First-principles data

When the point defect Cu_Si in 3C-silicon carbide (No. 216) (3C polytype, charge -1, spin 1, about C3v symmetry, nucleus: Si with 4 C at 1.82 to 1.90 Å, 3.03 Å from the atom with the most spin, mean of 3 alike) is calculated with hybrid DFT (HSE06) (remark: the isotropic part lacks core polarization), the ²⁹Si isotropic hf coupling (Axx + Ayy + Azz)/3 is -5.20 MHz and the anisotropic HF interaction constant b for ²⁹Si (defined by A∥ = a + 2b) is -0.72 MHz.
When Au_Si-Mn_i in diamond cubic silicon (No. 227) (charge -1, spin 5/2, about C3v symmetry, nucleus: Si with 4 Si at 2.36 Å, 4.51 Å from the atom with the most spin, mean of 3 alike) is calculated with hybrid DFT (HSE06) (remark: sensitive to the k-mesh; the isotropic part lacks core polarization), the ²⁹Si isotropic hf coupling (Axx + Ayy + Azz)/3 is -1.75 MHz and the anisotropic HF interaction constant b for ²⁹Si (defined by A∥ = a + 2b) is -0.21 MHz.
We ran hybrid DFT (HSE06) on Al_Si-N_O in hafnon (hafnium orthosilicate) (charge +3, spin 1/2, about C1 symmetry, nucleus: Si with 4 O at 1.62 to 1.64 Å, 3.02 Å from the atom with the most spin) (remark: the isotropic part lacks core polarization) and found that its ²⁹Si isotropic hf coupling (Axx + Ayy + Azz)/3 is -0.02 MHz and its anisotropic HF interaction constant b for ²⁹Si (defined by A∥ = a + 2b) is -0.48 MHz.
When Al_Si-Ti_Si in beta-silicon nitride (charge 0, spin 1/2, about C1 symmetry, nucleus: Si with 4 N at 1.72 to 1.77 Å, 1.77 Å from the atom with the most spin, the higher in isotropic coupling's size of 2 such) is calculated with r2SCAN on HSE06 geometries (remark: the isotropic part lacks core polarization), the ²⁹Si isotropic hf coupling (Axx + Ayy + Azz)/3 is 23.0 MHz and the anisotropic HF interaction constant b for ²⁹Si (defined by A∥ = a + 2b) is 0.17 MHz.